## hydrogen interstitial in melt-quenched amorphous InGaZnO4 (270 K/ps), q = -1, d(H–Zn) = 1.59 Å, 2.02 Å, d_min(H···O) = 2.65 Å
r2SCAN meta-GGA results
remark: a learned potential made the glass; this method's wavenumbers just missed their lab check
highest harmonic wavenumber of H: 1684 cm-1
Bader charge of H: -0.43 e

## single H trapped at an O vacancy in amorphous In–Ga–O with an In:Ga cation ratio of 1:5, q = +1, d(H–Ga) = 1.69 Å, 1.88 Å, d_min(H···O) = 2.39 Å
r2SCAN meta-GGA results
remark: a learned potential made the glass; this method's wavenumbers just missed their lab check
highest harmonic wavenumber of H: 1533 cm-1
Bader charge of H: -0.50 e

## V_OH defect (one H inside an O vacancy) in a-In-Ga-Zn-O with In:Ga:Zn = 2:3:1, H bound to Ga/In at 1.61/2.19 Å, q = +1, no O closer to H than the one at 2.49 Å
r2SCAN meta-GGA results
remark: a learned potential made the glass; this method's wavenumbers just missed their lab check
highest harmonic wavenumber of H: 1661 cm-1
Bader charge of H: -0.42 e

## single H trapped at an O vacancy in amorphous In–Zn–O with an In:Zn cation ratio of 1:5, q = +1, d(H–Zn) = 1.69 Å, 1.72 Å, d_min(H···O) = 2.87 Å
r2SCAN meta-GGA results
remark: a learned potential made the glass; this method's wavenumbers just missed their lab check
highest harmonic wavenumber of H: 1421 cm-1
Bader charge of H: -0.45 e